Cs2BaF4 [I4/mmm] was studied in vdW-DF, where its volume equals 29 Å³ per atom.
Within MACE-MPA-0 (machine-learned potential), Ir$_{2}$Ca$_{3}$O$_{6}$ [No. 167] is found to have a volume of 13 Å³ per atom.
carbon diselenide [No. 136] (6 GPa) was studied in DFT-LDA, where its volume equals 21 Å³ per atom.
CuMgO2 [I4mm] was studied in r2SCAN+D3(BJ) (remark: doubtful), where its volume equals 13 Å³ per atom.